{"compound": "SnPbGe2", "space_group": "P-4m2", "system": "-1% uniaxial strain along [001]", "method": "DFT (PBEsol)", "cell parameter a [angstrom]": 4.404, "cell length c [angstrom]": 6.148, "crystal density [g cm⁻³]": 6.561, "average nearest-neighbor distance ⟨dNN⟩ [angstrom]": 2.673, "shortest Ge nearest-neighbour distance [angstrom]": 2.660, "first-shell Ge bond distance (max.) [angstrom]": 2.711}
{"compound": "SnHgSeTe", "system": "sheet", "method": "rev-vdW-DF2", "average nearest-neighbor distance ⟨dNN⟩ [angstrom]": 2.899, "z_max − z_min of the atomic positions [angstrom]": 10.04, "cell parameter a [angstrom]": 4.166, "average distance from the Hg site to its 3 nearest neighbors [angstrom]": 2.944}
{"compound": "Na6Cl5Br", "space_group": "Cmmm", "system": "-1.5% biaxial strain in the (010) plane", "method": "DFT (r2SCAN)", "electron effective mass m* [m₀]": 0.39}
{"compound": "Ag2CuIn", "space_group": "P3m1", "method": "PET-OMAD-S (machine-learned potential)", "remark": "without LO-TO splitting", "highest-frequency Γ mode without LO–TO splitting [cm-1]": 212}
{"compound": "HfGeO4", "space_group": "#65", "method": "DFT (r2SCAN)", "compression modulus [GPa]": 238, "observed": "HfGeO4 (I41/a): bulk modulus = 242 GPa"}
{"compound": "Al2AsP", "space_group": "#160", "method": "PET-OMAD-S (machine-learned potential)", "remark": "without LO-TO splitting", "highest-frequency Γ mode without LO–TO splitting [cm-1]": 412}
{"compound": "SiO2", "space_group": "Ima2", "method": "DFT (PBEsol)", "remark": "doubtful", "direction-averaged hole mass mh (harmonic mean) [m₀]": 4.375}
{"compound": "Ga3PAs2", "space_group": "P3m1", "system": "-3% uniaxial strain along [1-100], other dimensions held", "method": "HSE06@PBE", "theoretical bandgap energy [eV]": 1.35}